Calculated properties

Q: What does r2SCAN give for Sr2Zn3Al5 in Ibam?
A: The number of electrons in occupied 3d states per Zn atom is 9.9, the mean energy of the filled zinc 3d states measured from the Fermi level is -7.51 eV, the number of electrons in occupied 3p states per Al atom is 2.8 and the mean energy of the filled aluminum 3p states measured from the Fermi level is -2.64 eV.

Q: What does r2SCAN give for Sr2AgZn2 in C2/m?
A: The number of electrons in occupied 4d states per Ag atom is 9.9, the mean energy of the filled silver 4d states measured from the Fermi level is -5.12 eV, the number of electrons in occupied 3d states per Zn atom is 10 and the mean energy of the filled zinc 3d states measured from the Fermi level is -7.42 eV.

Task: estimate the r²SCAN+rVV10 result for CrMn₂S₆ in No. 12.
Answer: number of electrons in occupied 3d states per Mn atom 5.2, mean energy of the filled manganese 3d states measured from the Fermi level -3.47 eV, number of electrons in occupied 3d states per Cr atom 4.8, mean energy of the filled chromium 3d states measured from the Fermi level -2.23 eV, number of electrons in occupied 3p states per S atom 4.5 and mean energy of the filled sulfur 3p states measured from the Fermi level -3.01 eV

Task: estimate the r²SCAN+rVV10 result for Ag₃FrS₂ in No. 164.
Answer: number of electrons in occupied 4d states per Ag atom 9.7, VBM-referenced center of mass of the occupied Ag 4d partial DOS -3.73 eV, number of electrons in occupied 3p states per S atom 4.9 and VBM-referenced center of mass of the occupied S 3p partial DOS -2.37 eV

Q: What does r²SCAN+rVV10 give for C₆H₄N₂O₅ in No. 19?
A: The number of electrons in occupied 2p states per C atom is 2.6, the VBM-referenced center of mass of the occupied C 2p partial DOS is -4.75 eV, the number of electrons in occupied 1s states per H atom is 0.6, the VBM-referenced center of mass of the occupied H 1s partial DOS is -5.94 eV, the number of electrons in occupied 2p states per O atom is 4.4 and the VBM-referenced center of mass of the occupied O 2p partial DOS is -3.66 eV.

Task: estimate the r2SCAN result for AuAgPd₆ in No. 12.
Answer: number of electrons in occupied 4d states per Pd atom 9.3, mean energy of the filled palladium 4d states measured from the Fermi level -2.25 eV, number of electrons in occupied 4d states per Ag atom 9.8, mean energy of the filled silver 4d states measured from the Fermi level -4.13 eV, number of electrons in occupied 5d states per Au atom 9.7 and mean energy of the filled gold 5d states measured from the Fermi level -3.97 eV

Task: estimate the r²SCAN+rVV10 result for ZrSrCl₆ in No. 148.
Answer: number of electrons in occupied 4d states per Zr atom 2.3, number of electrons in occupied 3p states per Cl atom 5.5 and VBM-referenced center of mass of the occupied Cl 3p partial DOS -1.23 eV

Task: estimate the r²SCAN+U result for FeU₃P₆O₂₄ in No. 146.
Answer: number of electrons in occupied 3d states per Fe atom 5.5, VBM-referenced center of mass of the occupied Fe 3d partial DOS -5.71 eV, number of electrons in occupied 6d states per U atom 1.6, VBM-referenced center of mass of the occupied U 6d partial DOS -4.36 eV, number of electrons in occupied 5f states per U atom 2.4 and VBM-referenced center of mass of the occupied U 5f partial DOS -1.53 eV

Task: estimate the r2SCAN result for Zn₄CuPd₃Sr₂ in No. 115.
Answer: number of electrons in occupied 4d states per Pd atom 9.7, mean energy of the filled palladium 4d states measured from the Fermi level -3.09 eV, number of electrons in occupied 3d states per Cu atom 9.9, mean energy of the filled copper 3d states measured from the Fermi level -2.94 eV, number of electrons in occupied 3d states per Zn atom 10 and mean energy of the filled zinc 3d states measured from the Fermi level -7.35 eV

Task: estimate the r2SCAN result for LaPd3Zn2 in P6/mmm.
Answer: number of electrons in occupied 3d states per Zn atom 10 and mean energy of the filled zinc 3d states measured from the Fermi level -7.47 eV

Task: estimate the r2SCAN result for AlTc₄Ti in No. 65.
Answer: number of electrons in occupied 3d states per Ti atom 2.8, mean energy of the filled titanium 3d states measured from the Fermi level -2.42 eV, number of electrons in occupied 4d states per Tc atom 6.1, mean energy of the filled technetium 4d states measured from the Fermi level -2.97 eV, number of electrons in occupied 3p states per Al atom 2.4 and mean energy of the filled aluminum 3p states measured from the Fermi level -3.47 eV

Task: estimate the r2SCAN result for HfF4 in I41/amd.
Answer: number of electrons in occupied 5d states per Hf atom 1.4, VBM-referenced center of mass of the occupied Hf 5d partial DOS -3.16 eV, number of electrons in occupied 2p states per F atom 5.5 and VBM-referenced center of mass of the occupied F 2p partial DOS -1.91 eV